Simulation summary

| compound | space group | theory | computed bandgap [eV] |
|---|---|---|---|
| HfMn2Pt5 | I4/mmm | r2SCAN meta-GGA | 0.0 |
| monoclinic La2InRhO6 | P21/c | HSE06 hybrid DFT | 3.1 |
| tetragonal HfMn2Si2 | I4/mmm | r2SCAN meta-GGA | 0.0 |
| rhombohedral BaPb4Cl10 | R-3m | r2SCAN+rVV10 | 4.0 |